Calculated properties

| compound | symmetry | theory | result |
|---|---|---|---|
| cubic CsCdCl$_{3}$ | Pm$\bar{3}$m | RPBE | arithmetic mean of the Voigt and Reuss shear moduli 13.20 GPa; Young's modulus (Voigt–Reuss–Hill average) 34.26 GPa; elastic tensor component C$_{11}$ 51.33 GPa; elastic tensor component C$_{12}$ 16.66 GPa; elastic tensor component C$_{44}$ 10.99 GPa; ν$_{H}$ 0.298 |
| Ta$_{2}$VC$_{3}$ | P$\bar{3}$m1 | DFT (PBE) | unit cell dimension a 3.114 Å; lattice constant c 7.528 Å |